Computed values

Compound  Space group  System  Method  Remark  Theoretical bandgap [eV]  expt.
tetragonal ZnInGaTe4  I-4  -  DD-RSH-CAM  -  1.52  -
Ca2AsPS6  R3  -  rVV10  -  2.10  -
cubic Li2AuI  Fm-3m  -  PBEsol  -  0.00  -
cubic HfZn3  Pm-3m  -  HISS  -  0.00  -
orthorhombic WNi2  Immm  -2% equibiaxial strain in (001)  OFR2  -  0.00  -
orthorhombic ordered Sc0.5In0.25Ga0.25N  Amm2  -  PBEsol  -  1.49  -
monoclinic Ga2AlB3N2P4  Cm  biaxially strained by +1.5% in the (001) plane, cell otherwise fixed  HSE06  -  1.01  -
tetragonal NaLiCuPS4  I-4  -0.8% equibiaxial strain in (001)  HSE06  -  3.27  -
tetragonal Fr2WOCl5  I4mm  biaxially strained by +3% in the (001) plane, cell otherwise fixed  r²SCAN  -  0.00  -
tetragonal plumbous oxide  I4/m  applied [100]–[001] shear of +2.4%  HSE06  doubtful: the k-points may have missed a band edge, or a crossing of bands  2.09  unstrained PbO (α, P4/nmm): band gap 1.96 eV (direct)
tetragonal Zr4AuIn3  P4/mmm  -  r²SCAN  -  0.00  -
orthorhombic Pb3CdTe2S2  Pmmm  -  HSE06  -  0.50  -
rhombohedral Ni3SeO5  R3  -  HSE06  doubtful: the run may have ended in a false, metastable or unconverged electronic or spin state  0.33  -
orthorhombic ordered In0.6Ga0.4P0.8As0.2  Imm2  -  HSE06  -  1.34  -
CsKRb2Li4Te4  I4mm  +1.5% biaxial strain in the (001) plane, other dimensions held  rev-vdW-DF2  -  2.09  -
orthorhombic LaScNiCu  Amm2  same cell size and shape as LaYNiCu  HSE06  -  0.00  -